lithium bromide, (11$\bar{2}$0) slab, about 8 Å thick
functional: HSE
conduction band minimum below the vacuum level: 1.8 eV

SrTe2 (I4/mcm), (100) surface, 6.9 Å film
functional: r²SCAN
conduction band minimum below the vacuum level: 3.8 eV

ordered Cd$_{0.8}$Hg$_{0.2}$Se (11$\bar{2}$0) (R3m), 8.6 Å film
functional: HSE
conduction band minimum below the vacuum level: 4.2 eV

BaAuBiSe$_{3}$ (010) (P2$_{1}$/m), 4.2 Å film
functional: SCAN+rVV10
remark: doubtful: the cells may differ in a second way, such as a distortion that only some of them made, so their differences needn't come from the stated change
conduction band minimum below the vacuum level: 3.3 eV

NaLiZnO$_{2}$ (100) (C2/m), 10.5 Å film
functional: HSE
conduction band minimum below the vacuum level: 1.6 eV

InGaTe3 (C2), (100) surface, 19.1 Å film
functional: MS1
remark: doubtful: the cell's symmetry or starting geometry may have kept it from a lower structure
conduction band minimum below the vacuum level: 4.5 eV

CsHg$_{2}$GaSe$_{4}$ (001) (I222), 13.7 Å film
functional: GGA-PBEsol
conduction band minimum below the vacuum level: 4.1 eV

lanthanum lutetium oxide (11$\bar{2}$0) (P3m1), 3.7 Å film
functional: AM05
conduction band minimum below the vacuum level: 0.9 eV

indium sulfide, arsenic dopant on a sulfur site (As$_{\mathrm{S}}$) (site 3 of 3) in a sheet, 1 in 12
functional: LDA
remark: doubtful
conduction band minimum below the vacuum level: 5.6 eV

TlHgCl3 (Pnma), (010) surface, 4.3 Å film
functional: HISS
conduction band minimum below the vacuum level: 3.4 eV

Sn$_{3}$Ge$_{2}$S$_{5}$Se$_{5}$ (Cm), two-dimensional (2D) nanosheet, 1 layer
functional: r2SCAN+D3(BJ)
remark: doubtful
conduction band minimum below the vacuum level: 5.4 eV

cesium hexachlorocerate(IV) (Fm$\bar{3}$m), (111) surface plane, 6.1 Å film
functional: GGA-PBEsol
conduction band minimum below the vacuum level: 5.1 eV

Ga$_{3}$AlP$_{2}$Sb$_{2}$ (11$\bar{2}$0) (P3m1), 8.2 Å film
functional: r²SCAN
conduction band minimum below the vacuum level: 3.8 eV

Ca$_{2}$Au$_{2}$PSb (11$\bar{2}$0) (P3m1), 6.7 Å film
functional: HSE12s
remark: doubtful: this k-mesh is coarse for a metal
conduction band minimum below the vacuum level: 3.1 eV

RbGdTe$_{4}$ (100) (P4/nbm), 10.1 Å film
functional: HSE
conduction band minimum below the vacuum level: 3.5 eV

InSbS$_{4}$ (P2/m), two-dimensional (2D) nanosheet, 3 layers
functional: LDA
conduction band minimum below the vacuum level: 6.2 eV

ordered InAs$_{0.5}$Sb$_{0.5}$ (110) (I$\bar{4}$2d), 8.9 Å film
functional: MS-B86bl
conduction band minimum below the vacuum level: 3.8 eV

Ga$_{4}$AlN$_{2}$P$_{3}$ (11$\bar{2}$0) (R3m), 3.6 Å film
functional: HSE12s
remark: doubtful: this k-mesh is coarse for a metal
conduction band minimum below the vacuum level: 3.1 eV

ordered WS$_{1.5}$Se$_{0.5}$ (P2$_{1}$/m), two-dimensional (2D) nanosheet, 2 layers
functional: HSEsol
conduction band minimum below the vacuum level: 3.6 eV

Sr$_{2}$NiO$_{3}$Cl, (100) slab, about 8 Å thick, with V for the outermost Ni
functional: HSE
conduction band minimum below the vacuum level: 2.9 eV

Sr$_{2}$CdO$_{3}$ (10$\bar{1}$0) (P$\bar{3}$m1), 9.2 Å film
functional: SCAN+rVV10
conduction band minimum below the vacuum level: 2.4 eV

LiNbO3-type magnesium titanate (11$\bar{2}$0) (R3c), 7.6 Å film
functional: r²SCAN
conduction band minimum below the vacuum level: 3.8 eV

BaCF (010) (C2/m), 8.7 Å film
functional: PBEsol+D3
conduction band minimum below the vacuum level: 0.7 eV

GaAl$_{2}$As$_{3}$ (100) (Pmn2$_{1}$), 6.0 Å film
functional: optB86b-vdW
conduction band minimum below the vacuum level: 5.0 eV

ordered Mg$_{0.75}$Zn$_{0.25}$O (010) (Cm), 6.6 Å film
functional: r2SCAN+D3(BJ)
conduction band minimum below the vacuum level: 2.6 eV

Li$_{2}$TeCl$_{6}$ (P$\bar{3}$1m), two-dimensional (2D) nanosheet, 3 layers
functional: vdW-DF3-opt1
conduction band minimum below the vacuum level: 4.5 eV

Hf$_{2}$SnSe$_{6}$, two-dimensional (2D) nanosheet
functional: r²SCAN
conduction band minimum below the vacuum level: 5.7 eV

CuAsTe$_{3}$ (110) (Cmc2$_{1}$), 12.4 Å film
functional: r²SCAN
conduction band minimum below the vacuum level: 4.3 eV

NaLiZnTe$_{2}$ (11$\bar{2}$0) (P3m1), 8.8 Å film
functional: optB88-vdW
conduction band minimum below the vacuum level: 3.4 eV

RbAgO$_{2}$ (100) (C2/c), 16.3 Å film
functional: GGA-PBEsol
conduction band minimum below the vacuum level: 4.5 eV

CuAlSSe (010) (Cc), 11.5 Å film
functional: HLE16
conduction band minimum below the vacuum level: 4.4 eV

KIrF6 (R-3m), (11-20) surface, 3.8 Å film
functional: HSE
conduction band minimum below the vacuum level: 6.3 eV